Task: estimate the DFT (r2SCAN) result for a neutral In-site vacancy (VIn) in hexagonal Bi1 In1 N2 Sc4 (space group P-6m2) (supercell size: 32 atoms, reference: pure elements).
Answer: energy of formation 2.30 eV

Q: What does PET-OMat-S (machine-learned potential) give for a neutral As antisite on the Al site (AsAl) (next to 1 As and 3 P) in monoclinic Al3 As4 Ga4 P3 (space group Cm) (supercell size: 28 atoms, reference: pure elements)?
A: The energy of formation is 2.47 eV.